DFT results

a regular C-C bond with added Cl near the interface of SiO2 on the polar faces of 4H-SiC (model 4), 1.1 Å into the 4H-SiC from interface 1, the Si face, (0001), of 4H-SiC against SiO2
functional: TASK
remark: one site in one model; shallow levels aren't counted; the passivant doesn't stay bonded at the defect; the defect moves or rebonds away from this site; its depth differs with its charge
stable charge with the Fermi level at the VBM of 4H-SiC: 1 e
stable charge with the Fermi level at the CBM of 4H-SiC: -1 e